[r2SCAN on r2SCAN+rVV10 geometries] uncovered (111) face of iridium, surface Ir atom (bonded to 9 Ir, and to C of the adsorbate; 0.1 Å above the adsorbate-free surface's top heavy atom; one of 2 alike) beside intact adsorbed benzene, adsorbed at a surface density of 0.98 × 10¹⁴ per cm²: Bader charge on Ir in the ground state = 0.04 e, atoms-in-molecules (AIM) charge on Ir with the core vacancy present and its charge counted = -0.13 e